An O atom (bonded to 1 Ga and 3 Zn; 3.14 Å from the defect) at interstitial H (charge -1; as a hydroxyl; nearest metals Zn at 2.4 Å, Zn at 2.5 Å, Zn at 2.5 Å, Ga at 2.5 Å and Zn at 2.9 Å) in amorphous 1:1:2 indium-gallium-zinc oxide was studied in LAK on r²SCAN geometries (remark: such values missed their lab check; a learned potential made the glass; it may ionize in a larger cell; metals trap two of the electrons, and in HSE06 such forms are almost never as stable as charge +1), where its electric quadrupole coupling constant C_Q of the O-17 nucleus equals 1.97 MHz.
Within ωB97X-D3(BJ), the reactant complex of the gas-phase oxidative addition Ru(dmbd)(CO)2 + H2S → RuH(dmbd)(SH)(CO)2 (singlet; dmbd: 2,3-dimethylbutadiene) is found to have a distance between the S and H atoms whose bond is broken in the reaction of 1.34 angstrom, a Mayer bond index of the S-H bond that the reaction cleaves of 0.95, a Ru–S distance (bond formed in the reaction) of 2.40 angstrom, a Ru-S Mayer bond order (bond formed by the reaction) of 0.58, a Ru–H distance (bond formed in the reaction) of 3.11 angstrom and a Ru-H Mayer bond order (bond formed by the reaction) of 0.00.
The reaction O-H* + SnEt4 → O-SnEt3* + C2H6 (first ligand exchange) on hydroxylated α-cristobalite SiO2(101) (single silanols, 4.9 OH/nm²) (lateral cell size 1.63 nm²) was studied in HSE06-D3(BJ)//r²SCAN+rVV10, where its slab ε_LUMO referenced to the vacuum level (after the step, any evolved gas removed) equals -0.92 eV.
Within LC-ωPBE-D3(BJ)/SMD//B3LYP-D4, the scission by HF(aq) with H3PO4(aq) of the Si–N bond in the Si(NH2)2(OH)-N(SiH3)2 cluster model of SiN_x (associative reaction path, 1 M etchant as a preformed complex, 3 added explicit waters) (remark: this method missed its lab check; the change with temperature is unreliable; probably overstates the barrier, as another protonated group would leave first; ωB97M-V's Si-N barriers are far below those from measured etch rates) is found to have a common logarithm of the transition-state theory (TST) rate per bond per second with 1 molar pre-associated etchant at 80 °C of 5.8 and a common logarithm of the transition-state theory (TST) rate per bond per second with 1 molar pre-associated etchant at 160 °C of 7.3.
the aqueous WO2(OH)-OWO2OH + H3PO4 reaction (W–O cleavage, WO3 cluster model) (4 additional explicit water molecules, 1 M etchant, pathway in which the metal first binds the incoming group) was studied in r²SCAN-D4/SMD//B3LYP-D4 (remark: this method missed its lab check; the change with temperature is unreliable; B3LYP-D4 and ωB97M-V disagree, so the saddle may be misplaced; the metal has fewer neighbors than in many solids, so may react far more easily than its film; the metal may hold too few waters; ωB97M-V's barriers on metals are below measured ones; forms with a further bridge, which can be much lower, were left out), where its log10 of the pseudo-first-order Eyring rate constant per bond in s⁻¹ at 80 °C and 1 mol/L etchant equals 5.8 and its log10 of the pseudo-first-order Eyring rate constant per bond in s⁻¹ at 160 °C and 1 mol/L etchant equals 7.0.
Within r²SCAN+rVV10, the reaction Zr(CO)* + CO(g) → Zr(CO)2* at a top Zr atom (originally bonded to 6 F) on ZrF4 in amorphous form (A = 1.39 nm² per surface cell) (remark: not checked against measurements; one site of one small amorphous model) is found to have a ΔE_rxn for the ligand-uptake step of -0.41 eV.
The N_O-Zr_Al complex in sapphire (Al2O3) (C1-symmetric defect with net charge -1) was studied in RPBE at r²SCAN's lattice, where its mean separation of the defect's nitrogen atom from 2 neighbouring aluminum atoms equals 1.832 angstrom.
The point defect Y_Pt in PtAl2 (space group Fm-3m) (chemical potentials bounded by the elemental phases or spontaneous vacancy formation, competing compounds not considered) was studied in PBEsol on r²SCAN geometries (remark: not checked against measurements), where its solution energy of Y under Pt-rich conditions, relative to bulk Y equals 3.15 eV and its solution energy of Y under Al-rich conditions, relative to bulk Y equals 0.55 eV.
Within PBEsol ΔSCF on r²SCAN+rVV10 geometries, a C atom (in C2H4; bonded to 2 H and C, and to Ge of the surface) of reacted C2H4 (inserted into a surface Ge-Si bond) on Si0.5Ge0.5(100)-(2×1):Cl with one Cl per dimer atom (surface coverage 0.82 nm⁻²) (remark: not checked against measurements; one random arrangement of the alloy; other products may be lower) is found to have a C 1s XPS chemical shift referenced to the C atom bonded to C and 2 H in the free C2H4 molecule of -1.21 eV.
A Zn atom (bonded to 4 O; 3.75 Å from the defect) at interstitial H (charge -1; as H on metal; nearest metals In at 1.8 Å, In at 2.0 Å, Ga at 3.2 Å, Zn at 3.3 Å and Ga at 3.5 Å) in amorphous 3:1:1 indium-gallium-zinc oxide was studied in r²SCAN (remark: such values missed their lab check; a learned potential made the glass; usually not the lowest form at this charge), where its ⁶⁷Zn C_Q equals 29.3 MHz and its quadrupolar asymmetry parameter ηQ equals 0.74.
Those unreacted O-H bonds that were held in place (3 per cell) around the step O-H* + HfCl4 → O-HfCl3* + HCl on hydroxylated monoclinic HfO2(-111) with terminal and bridging OH densities of 2.3 and 2.3 nm⁻² respectively (A_cell = 1.3 nm²) was studied in finite-field PBEsol (remark: not checked against measurements; the product may have lower forms; each bond is taken as a local mode), where its total stretching-mode intensity IIR after the reaction step (surface-normal field) equals 54 km/mol.
Within rev-vdW-DF2, the reaction ScCp2Cl* → Sc(cyclo[CCHCHCHCH])CpCl* + H* on Al/Sc-terminated Al3Sc(111) precovered with 10.3 H per nm² (lateral cell area: 2.03 nm²) is found to have a TS C···H distance (bond cleavage) of 1.45 angstrom, a transition-state imaginary-mode wavenumber with immobile slab atoms, sign dropped of 1196 cm⁻¹, a net atomic Bader charges summed over the adsorbate in the transition state of -0.94 e and a ZPE correction to the forward barrier of -0.19 eV.
Ru2Al3 (space group I4/mmm) was studied in PBEsol + non-self-consistent spin-orbit coupling on rescaled r²SCAN geometries, where its bulk density of states at the Fermi energy equals 0.257 states/(eV atom).
Within HSE06, the point defect Sb_Zr in monoclinic ZrO2 (net magnetization 0 μB (q = +1), 1 μB (q = 0)) (remark: one charge is never the lowest (negative U); such barriers missed their lab check, and real ones can be far lower) is found to have a non-radiative electron-capture barrier by Marcus theory, starting from charge state +1 of 0.02 eV.
Within optB88-vdW//rev-vdW-DF2, scission of surface-bound CCCHCO into surface-bound CHCC and CO on Ir(100) (remark: not checked against measurements) is found to have a reaction energy at infinite separation of the adsorbed species of -0.39 eV.
Within r²SCAN + one-dimensional multiphonon theory with HSE06 coupling, the point defect V_S in zinc-blende ZnS (space group F-43m) (net magnetization 0 μB (q = 0), 1 μB (q = -1)) (remark: other routes probably dominate; such values missed their lab check badly, and real capture can be far faster) is found to have a direct multiphonon-emission cross section for conduction-band electron capture at 300 K, q = 0 of 3.1e-19 cm².